Calculated properties

With r2SCAN, we obtain for Ti₆ZnAl (Pm-3) a volume of 16.3 Å³/atom.